Task: estimate the DFT-r2SCAN result for Ga2Rh3Sc2 in C2/m.
Answer: reflectivity at 450 nm 40 %, reflectivity at 550 nm 48 %, reflectivity at 633 nm 53 % and reflectivity at 650 nm 53 %

Task: estimate the r2SCAN+rVV10 result for PdSbSr in P-6m2.
Answer: reflectivity at 450 nm 51 %, reflectivity at 550 nm 40 %, reflectivity at 633 nm 34 % and reflectivity at 650 nm 32 %